DFT results

- Al₂Co₂Ti (space group R3m, no. 160), Ga atom occupying a Co lattice site (Ga(Co)) (next to 6 Al and 6 Co), 1 in 14: PET-OMat-S (machine-learned potential) substitution energy E_sub 0.4 eV
- Ga3AlSb4 (space group P-4m2), In substituting for Ga (site 1 of 2), 1 in 12: PBEsol substitution energy E_sub 0.2 eV
- SnGe₂Si₅ (space group Pmm2, no. 25), C atom occupying a Ge lattice site (C(Ge)) (site 2 of 2), 1 in 8: PBEsol substitution energy E_sub 1.7 eV
- half-Heusler NiErSb, Si atom occupying a Sb lattice site (Si(Sb)), 1 in 8: PET-OMat-S (machine-learned potential) substitution energy E_sub 0.9 eV
- L12 Cu₃Pd (space group Pm-3m, no. 221), Pt atom occupying a Cu lattice site (Pt(Cu)), 1 in 24: HSE06 (remark: doubtful: it includes the strain energy of another functional's geometry) substitution energy E_sub -0.1 eV
- Al₃Ga₂Mg₂ (space group C2/m, no. 12), Si atom occupying a Ga lattice site (Si(Ga)), 1 in 8: HSE06 substitution energy E_sub 0.3 eV
- D022 Pd₃Ta, Fe atom occupying a Pd lattice site (Fe(Pd)) (site 1 of 2), 1 in 27: PET-OMat-S (machine-learned potential) substitution energy E_sub 1.0 eV
- Al₃Cr (space group I4/mmm, no. 139), Mn atom occupying a Cr lattice site (Mn(Cr)), 1 in 8: HSE06 substitution energy E_sub 0.1 eV